antipolar orthorhombic (Pbca) ZrO2, clamped to the polar phase's (111) plane at +1% biaxial strain, in its own lowest orientation | r2SCAN (remark: not checked against measurements) | shortest edge of the pseudocubic cell: 5.076 Å | middle edge of the pseudocubic cell: 5.117 Å | longest edge of the pseudocubic cell: 5.297 Å
α-cristobalite SiO2 cut along the (101) plane and hydroxylated to 4.9 Q³ Si–OH groups per nm², etch step (*O)2(*S)SiF + HF(g) + HF(g) → (*O)2SiF2 + *SH + HF(g) (HF breaking the Si-S back bond, with a second HF as the proton's relay; S in place of one of the site's O neighbours), 1.63 nm² surface cell | r2SCAN+rVV10 | length of the new Si-F bond in the product: 1.57 Å | length of the new S-H bond in the product: 1.34 Å
gas-phase dissociative ionization e⁻ + AlH(OMe)2 → Al(OMe)2⁺ + H + 2 e⁻ | CCSD(T)//ωB97X-D3(BJ) (remark: not checked against measurements) | thermochemical threshold energy at 0 K: 10.48 eV
sixth transition state in the aqueous cleavage of the Si-N bond of Si(NHSiH3)2F-NHSiH3 (a cluster model of silicon nitride) by HF with HCl, 3 further explicit waters, etchant at 1 mol/L, its parts already together, associative path; at this point: Si-N breaks | ωB97M-V/SMD//B3LYP-D4 | Si-N Wiberg bond order (bond to the leaving group): 0.06 | intrinsic atomic orbital charge on the central Si: 1.91 e | intrinsic atomic orbital charge on the leaving N: -1.03 e
the gas-phase dissociative ionization e⁻ + RuOF → RuO⁺ + F + 2 e⁻ | B2GP-PLYP-D3(BJ)//ωB97X-D3(BJ) (remark: not checked against measurements; a ground state's spin is unsure; spin-contaminated) | thermochemical threshold energy at 0 K: 13.10 eV
pristine iridium (111) substrate, surface Ir atom (bonded to 9 Ir, and to Cl of the adsorbate; level with the adsorbate-free surface's top heavy atom; one of 4 alike) beside reacted SiCl4 (split into Cl3Si (on Ir) and Cl (on Ir)), adsorbed at a surface density of 0.98 × 10¹⁴ per cm² | PBEsol ΔSCF on r2SCAN+rVV10 geometries (remark: its lab check passed, but had no case like this; other products may be lower) | core-level Ir 4f7/2 binding energy (from the Fermi level, calibrated to one measured line): 60.47 eV | core-level Ir 4f7/2 binding-energy shift (relative to the substrate's own line): -0.34 eV
amorphous InGaZnO4 of low density (5.24 g/cm³), O atom (bonded to 2 In, 1 Ga and 1 Zn at 1.82 to 2.65 Å), defect-free, quenched sample 6 | r2SCAN with semicore states (remark: such values missed their lab check; a learned potential made the glass) | quadrupole coupling C_Q of ¹⁷O: -4.24 MHz
gaseous GaMe3(NCMe), name: (acetonitrile)trimethylgallium | ωB97X-D3(BJ) | zero-point energy: 4.199 eV
diamond cubic Si (Fd-3m), interstitial Rh, net spin 2 μB at charge +1 and 1 μB at charge 0 | HISS (remark: such values missed their lab check) | relaxation energy (charge +1, from the geometry of charge 0): 0.09 eV | Huang Rhys factor (charge +1, from the geometry of charge 0): 5.3 | effective phonon energy (charge +1, along the +1/0 configuration coordinate): 16 meV | relaxation energy (charge 0, from the geometry of charge +1): 0.03 eV | Huang Rhys factor (charge 0, from the geometry of charge +1): 3.1 | effective phonon energy (charge 0, along the +1/0 configuration coordinate): 11 meV
reaction Mo(CH2CHCH2)Cp(CO)2* → Mo(CH2CHCH2)Cp(CO)* + CO* on Mo(110) precovered with 1.7 CH2CHCH2 per nm², surface cell area 1.75 nm² | harmonic transition-state theory on r2SCAN+rVV10//rev-vdW-DF2 (remark: the same calculation in rev-vdW-DF2 missed its lab check on clean surfaces' barriers; an adsorbed state may be short-lived; may be too fast, as any rise to the separated fragments isn't counted) | log10 of the forward rate constant in s⁻¹ (200 °C): 12.2 | log10 of the forward rate constant in s⁻¹ (300 °C): 12.3 | log10 of the forward rate constant in s⁻¹ (400 °C): 12.4
bixbyite In2O3, silicon–hydrogen defect pair (Si(In)–H(i)), charge +2, C1 symmetry, local vibrational mode: the 2nd highest of 7, a bend or wag of H across its bond to O | r2SCAN | harmonic wavenumber: 1010 cm-1 | harmonic wavenumber (¹⁸O in place of ¹⁶O at an O 0.98 Å from the defect's H): 1008 cm-1
bare Ru(0001), reaction Ru(chd)(CO)3 → Ru(chd)(CO)2* + CO* (Ru(chd)(CO)3 = tricarbonyl(1,3-cyclohexadiene)ruthenium) at a full inhibitor layer of bis(dimethylamino)dimethylsilane (bound by SiMe2(NMe2)2 → SiC6H17N2* + ½ H2; 1.9 per nm²), 1.57 nm² cell, gas at 10 Pa | transition-state theory on r2SCAN+rVV10 (remark: not checked against measurements; from a constrained structure, not a true saddle; the inhibitors move aside, over an unknown barrier; the rate leaves out the wait in a deeper state, so may be far too fast; the top may be a constrained point on the way into the layer; with estimated vibrations) | log10 of the net rate per site in s⁻¹, ignoring competing reactions (150 °C): -7.9 | log10 of the net rate per site in s⁻¹, ignoring competing reactions (250 °C): -6.8 | log10 of the net rate per site in s⁻¹, ignoring competing reactions (350 °C): -6.0
cyclo[C(CH2CH3)(SiCl3)CHCHCHCH]* to cyclo[C(CH2CH3)(SiCl2)CHCHCHCH]* + Cl* over Ru/Si-terminated CsCl-type RuSi(110) | r2SCAN+rVV10//rev-vdW-DF2 (remark: not checked against measurements) | reaction energy (each species adsorbed separately): -1.12 eV
Si in place of Hf paired with a vacancy of O at the 180° domain wall on (010) in polar orthorhombic (Pca21) Hf0.5Zr0.5O2, with the tetragonal pattern kept and the polar layers in register, cations ordered in planes that alternate along c, charge 0, defect at (0, 0, 0) and (0.25, -0.25, 0.25) of the non-polar parent's cell, 3-fold O site, one defect per 53 Å² of wall | r2SCAN on r2SCAN+rVV10 geometries (remark: not checked against measurements; the defect partly reverses its neighbours; the wall slides freely from some places) | binding energy to the wall (positive if they attract): 0.681 eV
reaction MoCl4(g) + 4 SiH3CH3(g) → MoSi2(s) + 2 SiCl2(g) + 6 H2(g) + 4 CH3(g) | rev-vdW-DF2 (remark: this method missed its lab check, putting depositions too far uphill) | electronic reaction energy: 7.12 eV | reaction free energy with each gas at 1 bar (200 °C): 2.27 eV | reaction free energy with each gas at 1 bar (300 °C): 1.41 eV | reaction free energy with each gas at 1 bar (400 °C): 0.54 eV
SiPh(OMe)3 adsorbed on bare TiN(100), molecular adsorption, coverage 0.56 nm⁻² | rev-vdW-DF2 | shortest bond from adsorbate C to surface Ti: 2.31 Å